DFT results

Calculations on the band of the Si-H stretch of SiH bonded to three Si (2 modes per cell) at the reacting site after the step Si-H* + Si(nPr)Cl3 → Si-Si(nPr)Cl2* + HCl on Si(100)-(2×1):H with one H bonded to each Si of every dimer (1.2 nm² cell) with rev-vdW-DF2 (remark: the product may have lower forms) yield a harmonic wavenumber (intensity-weighted mean) of 2102 cm-1.
Calculations on a gain peak (mostly the symmetric C-H stretch of CH3 bonded to N) in the infrared difference spectrum (after less before, reacting groups only, field normal to the surface, 20 cm-1 line width) of the step O-H* + SiMe2(NMe2)2 → O-SiMe(NMe2)2* + CH4 on amorphous SiO2 with 4.1 OH per nm² (1.5 nm² cell) with r²SCAN+rVV10 (remark: such values missed their lab check in r2SCAN+rVV10; one small patch, and a learned potential made the glass; the product may have lower forms) yield a harmonic wavenumber of 2976 cm-1.
With HSE06 at r²SCAN's lattice, we obtain for Ga_Si–O_i in 4H-SiC [P63mc, No. 186] (4H polytype, charge +1, Cs symmetry, local vibrational mode: the highest of 3, mainly a stretch of C-O) a harmonic wavenumber of 1419 cm-1.
Calculations on N_O–H_i in o-HfO2 [Pca21, No. 29] (charge -2, at a 4-fold site of O, C1 symmetry, local vibrational mode: the 2nd highest of 3) with HSE06 at r²SCAN's lattice yield a harmonic wavenumber of 1312 cm-1.
With PBEsol, we obtain for the band of the antisymmetric Hf-N stretch of N bonded to two C and Hf (mixed with the rock of CH3 bonded to N; one mode per cell) at the reacting site after the step Ge-H* + Hf(NEtMe)4 → Ge-Hf(NEtMe)3* + HNEtMe on Ge(100)-(2×1), with one H on each dimer atom (1.3 nm² cell) (remark: the product may have lower forms) a harmonic wavenumber of 503 cm-1.
With r2SCAN, we obtain for C_O–N_O in α-Al2O3 [R-3c, No. 167] (charge -1, C1 symmetry, local vibrational mode: the only one) (remark: its lab check passed, but had no case like this) a harmonic wavenumber of 992 cm-1, a harmonic wavenumber (¹³C in place of ¹²C at the defect's C) of 963 cm-1 and a harmonic wavenumber (¹⁵N in place of ¹⁴N at the defect's N) of 991 cm-1.
With ωB97X-D3(BJ), we obtain for gaseous SbH3⁺ (doublet, cation of: antimony trihydride) a harmonic wavenumber (mode 1 of 6 in ascending order) of 687 cm-1, a harmonic wavenumber (mode 2 of 6 in ascending order) of 777 cm-1, a harmonic wavenumber (mode 3 of 6 in ascending order) of 777 cm-1, a harmonic wavenumber (mode 4 of 6 in ascending order) of 2103 cm-1, a harmonic wavenumber (mode 5 of 6 in ascending order) of 2151 cm-1 and a harmonic wavenumber (mode 6 of 6 in ascending order) of 2151 cm-1.
Calculations on the Mg_Si defect in β-Si3N4 [P63/m, No. 176] (charge 0, Cs symmetry, local vibrational mode: the 2nd highest of 6, mostly of atoms other than the defect's Mg) with RPBE at r²SCAN's lattice (remark: may lie within the host's longitudinal optical band) yield a harmonic wavenumber of 1149 cm-1.
With ωB97X-D3(BJ), we obtain for gaseous Mn(CO)⁻ (quintet, anion of: carbonylmanganese) a harmonic wavenumber (mode 1 of 4 in ascending order) of 184 cm-1, a harmonic wavenumber (mode 2 of 4 in ascending order) of 201 cm-1, a harmonic wavenumber (mode 3 of 4 in ascending order) of 286 cm-1 and a harmonic wavenumber (mode 4 of 4 in ascending order) of 1900 cm-1.